Computed values

- amorphous HfO2 surface with an OH density of 6.7 nm⁻², reaction [C7H8N]* + HfCl4 → Cl* + [C7H8N]HfCl3 at a full inhibitor layer of p-toluidine (bound by toluidine + OH* → C7H8N* + H2O; 4.2 per nm²), in-plane cell area 1.19 nm²: optB88-vdW//r2SCAN+rVV10 (remark: not checked against measurements; one patch of a glass that a learned potential made) reaction energy with the products still adsorbed, referenced to the separated reactants -0.23 eV, ΔE_rxn (separated reactants → separated products) 0.74 eV
- amorphous SiO2 surface with an OH density of 4.1 nm⁻², HfCl4 adsorbed on a full inhibitor layer of (tert-butyl)(dimethylamino)dimethylsilane (bound by SiMe2(tBu)(NMe2) + H* → SiC6H15* + C2H7N; 2.1 per nm²), in-plane cell area 1.45 nm²: transition-state theory on optB88-vdW//r2SCAN+rVV10 (remark: not checked against measurements; one patch of a glass that a learned potential made; the slab has a lower form; with estimated vibrations) Arrhenius Ea for molecular desorption at 250 °C 0.88 eV, log10(k_des/s⁻¹) for molecular desorption at 150 °C 7.3, log10(k_des/s⁻¹) for molecular desorption at 250 °C 9.3, log10(k_des/s⁻¹) for molecular desorption at 350 °C 10.6